Simulation summary

orthorhombic Ba₂Sr₂PBr₅ [Immm, #71] / vdW-DF-cx (remark: doubtful: it includes the strain energy of another functional's geometry) / enthalpy of mixing ΔH_mix from the C2/m end members Sr₄PBr₅ and Ba₄PBr₅: -17.28 meV atom⁻¹